PET-OMat-S (machine-learned potential) gives HfTi7Si8 (Pm) (remark: without LO-TO splitting) a highest Γ-point phonon frequency of 446 1/cm. r2SCAN+rVV10 gives GeO4Sn2Zn (P4mm) a computed Eg of 1.66 eV. WC gives CoGeNiSi (Pmm2) (+2.4% [001] uniaxial strain, lateral dimensions fixed) a DOS within ~0.2 eV of EF of 0.534 states/eV per atom and a mean magnitude of the group velocity on the Fermi surface of 3.083 10⁵ m/s. PBE+D3(BJ) gives CdO4Sn3 (P4mm) (remark: doubtful: the cell is unstable against strain in DFT) a C11 of 70.79 GPa, a C12 of 69.83 GPa, a C13 of 15.77 GPa, a C33 of 30.01 GPa and a C44 of -63.96 GPa.